Computed values

intermetallic Cd₂PtAg (space group P4/mmm) / SCAN+rVV10 / DOS within ~0.2 eV of EF 0.280 states/eV per atom